Calculated properties

Crystal & Space group & System & Theory & Remark & Ballistic conductance per width (Fermi level shifted by -0.2 eV) [G₀/nm] & Ballistic conductance per width (Fermi level shifted by -0.1 eV) [G₀/nm] & Ballistic conductance per width (Fermi level shifted by +0.1 eV) [G₀/nm] & Ballistic conductance per width (Fermi level shifted by +0.2 eV) [G₀/nm] \\
\hline
Nb1 P1 & I4$_{1}$md & free-standing (100) slab, 0.67 nm thick,, 4 atomic layers thick, top surface covered by an ordered hydrogen overlayer at 2.6 atoms nm⁻², T = 300 K, current ∥ [001] & RPBE on rescaled r²SCAN geometries & not checked against measurements & 0.957 & 1.76 & 2.66 & 1.77 \\